Computed values

Within SCAN0, YLuN2 in P-3m1 (+2.4% biaxial strain in the (0001) plane) is found to have a theoretical E_gap of 1.89 eV.
BiCu₂Mg₂Sb in P-4m2, No. 115 was studied in HSE06, where its DOS near EF (about ±0.4 eV) equals 0.116 states/eV per atom, its G_Hill equals 34.76 GPa, its Young's modulus (Voigt–Reuss–Hill average) equals 88.48 GPa, its second-order elastic constant C11 equals 117.5 GPa, its second-order elastic constant C12 equals 28.31 GPa and its second-order elastic constant C13 equals 49.05 GPa.
C₁₀H₂F₂O₂S₂ in C2/c, No. 15 was studied in rVV10, where its lowest Γ-point phonon frequency excluding acoustic modes (imaginary reported as negative) equals 21.13 cm⁻¹.
Within PBEsol, NaO₄TlZn₃ in Cm, No. 8 is found to have a theoretical E_gap of 1.93 eV.
FeSi-type CoSi (+3% isotropic strain within the (110) plane) was studied in PBEsol, where its E_strained − E_unstrained equals 24.53 meV per atom and its ⟨σ∥⟩ (tension positive) equals 11.87 GPa.
In2Ti2O7 in C2/m (-1% biaxial strain in the (001) plane) was studied in HSE06, where its average volume per atom equals 13.5 Å3/atom.
Ba4SrCaN2Bi2 in Cmmm was studied in r2SCAN, where its bulk modulus B0 equals 42 GPa.
BrPdS in C2/m, No. 12 (+1.5% isotropic strain within the (001) plane) was studied in rev-vdW-DF2, where its E_strained − E_unstrained equals 2.120 meV per atom and its ⟨σ∥⟩ (tension positive) equals 1.041 GPa.
Within HSE06+D3, F₄Ge in C2/c, No. 15 is found to have an electron band mass of 0.73 m0.
NbO₄Rb₃ in I-42m, No. 121 was studied in GW (G0W0 from PBEsol), where its theoretical E_gap equals 5.03 eV.
O₂Sn in Fd-3m, No. 227 (shear strain of +4.5% between the [110] and [001] directions) was studied in PBEsol (remark: doubtful), where its hole effective mass mh* harmonically averaged over directions equals 3.092 m0.
Within LDA, Ba₂PbS₄Sr in P2/m, No. 10 (remark: doubtful) is found to have a hole effective mass mh* harmonically averaged over directions of 0.579 m0.